Simulation summary

| compound | space group | case | functional | result |
|---|---|---|---|---|
| Fe2S3N | Pm | - | BEEF-vdW | density of states within about 0.4 eV of the Fermi level 0.544 states/eV per atom; spin polarisation near the Fermi level -27.39 %; largest spin moment on one atom 0.911 μB |
| hafnium nickel arsenide (HfNi5As) | No. 123 | at the lattice parameters of TiNi5As | PBEsol+DMFT | largest lasting moment of a d shell in the paramagnet 0.041 μB; largest instantaneous moment of a d shell 1.014 μB; mass enhancement of the quasiparticles 1.225 |